Calculated properties

| crystal | system | functional | remark | result |
|---|---|---|---|---|
| In-Ga-O in the amorphous phase (In:Ga at. ratio 1:1) | O atom (neighbours Ga at 1.82 Å (which has 4 O), Ga at 1.87 Å (5 O), In at 2.19 Å (5 O); 2.65 Å from the defect) at interstitial H (charge -1; as H on metal; nearest metals In at 1.8 Å, Ga at 2.9 Å, Ga at 3.0 Å, Ga at 3.2 Å and Ga at 3.3 Å) | HSE06 ΔSCF on r2SCAN geometries | not checked against measurements; a learned potential made the glass; usually not the lowest form at this charge; without the cell's charged background, about 0.2 eV higher per unit of positive charge | O 1s core-level shift (CLS) from the mean O binding energy in the pristine film -0.64 eV |
| OH/H2O-terminated GaN(0001) (3:1, one ligand on every top Ga) after HF adsorption at 1.9 nm⁻² | surface unit cell of 1.05 nm² | r2SCAN+rVV10 | a rebuilt layer, which a real surface needn't reach; the polar slab has an unscreened field; the starting surface has a lower form | Q_Bader (mean) of added H bound to 1 N 0.38 e; d_H-N (avg.), added H bound to 1 N 1.021 Å |
| HBr on F-terminated Si(111), all top-layer Si dangling bonds capped by F | associative (non-dissociative) adsorption at 0.87 nm⁻² | r2SCAN+rVV10 | an idealized termination | d_min(Br_ads···F_surf), nonbonded 3.22 Å; largest change in d(Br–H) from the free to the adsorbed molecule 0.001 Å |
| amorphous In-Ga-Zn-O (In:Ga:Zn = 4:2:3) | O vacancy holding one H (charge 0; as H on metal; the missing O was bonded to 1 In, 1 Ga and 1 Zn; nearest metals Ga at 2.1 Å, Zn at 2.2 Å, In at 2.5 Å, Zn at 3.0 Å and Zn at 3.5 Å) | DFT (r2SCAN) | not checked against measurements; a learned potential made the glass; it may ionize in a larger cell; this form is never the stable one in HSE06 | standard deviation of the full EPR spectrum due to In, Ga and H hyperfine splittings 111.0 mT; residual In, Ga and H hyperfine-induced ESR width without the dominant nucleus (SD of the full spectrum about its centre) 22.2 mT; fractional spin participation ratio in a supercell of approximately 170 atoms 0.029 |